Calculated properties

1. YMgAu2 (space group Fm-3m): GGA-PBE incompressibility 84 GPa
2. yttrium oxyselenide (space group I4/mmm): r2SCANh calculated band gap 3.17 eV
3. arsenic(III) oxide (space group Pnma): r2SCAN+D4 total magnetic moment per atom 0.00 μB/atom
4. antiperovskite Gd3AlC: r2SCAN meta-GGA total magnetic moment per atom 0.00 μB/atom
5. ZrTeSe (space group P3m1): HSE06 hybrid DFT calculated band gap 0.17 eV
6. Ba2SbI (space group Fm-3m): r2SCAN+rVV10 ΔE_f -1.59 eV atom⁻¹
7. tetragonal inverse spinel magnesium orthostannate: G0W0@r2SCAN calculated minimum direct gap minus fundamental gap from G0W0, excluding exciton binding 0.09 eV
8. Hf9Os4Si (space group P63/mmc): r2SCAN meta-GGA (remark: the crystal is unstable) energy released on F2 uptake 10.52 eV per molecule
9. Hg2TeAt2 (space group P3): HSE06 hybrid DFT calculated band gap 1.21 eV
10. NiCrO3 (space group R3c): r2SCAN+rVV10 maximum magnetic moment on an individual atom 2.20 μB, magnetic polarization J 1.01 T, Fermi-level spin polarization magnitude 100 %, energetic preference for ferromagnetism over the lowest-lying alternative ordering 26 meV per magnetic atom
11. NaMn3SbO6 (space group C2): r2SCAN+U crystal density 4.95 g cm⁻³, ΔE vs. competing phases 44 meV/atom
12. Au2BeGa2 (space group P-3m1): r2SCAN meta-GGA crystal density 10.98 g cm⁻³, ΔE vs. competing phases 135 meV/atom, E_coh 3.32 eV atom⁻¹, D(E_F) 0.27 per eV per atom
13. Li2PbSiS4 (space group I-42m): r2SCAN with spin-orbit coupling VBM spin splitting (r2SCAN) 0.000 meV, Rashba spin-orbit coupling strength at the top of the valence band in r2SCAN 0.01 eV Å, conduction-band-edge spin splitting calculated with r²SCAN 811 meV, r2SCAN VBM valley splitting 0.000 meV
14. CaO3(BrO3) (space group Cc): r2SCAN meta-GGA (remark: the magnetic order is undecided) total magnetic moment per atom 0.00 μB/atom
15. stannite Cu2HgSiTe4 (space group I-42m): r2SCAN+rVV10 V/N 27.5 Å³/atom
16. copper iodide (space group Pmm2): vdW-DF-cx crystal density 6.02 g cm⁻³, ΔE vs. competing phases 102 meV/atom; vs measured: CuI (F-43m): density 5.62 g/cm³ (288 to 298 K)